- HfMoN in P4/nmm: r2SCAN theoretical band gap E_g 0.00 eV